First-principles data

CCHCHCHC(C)CHC* + O* -> CCHC(C)CHCHCC* + OH* on Ru (0001)
functional: r2SCAN+rVV10//rev-vdW-DF2
remark: not checked against measurements
reaction energy with each species adsorbed separately: 0.89 eV